Calculated properties

Formula & Space group & Method & Remark & Energy of mixing from Cs2Te and Rb2Te in the Pnma structure [meV/atom] \\
\hline
ordered Cs₁.₂₅Rb₀.₇₅Te & Pm, no. 6 & HSE & doubtful: it includes the strain energy of another functional's geometry & -1.573 \\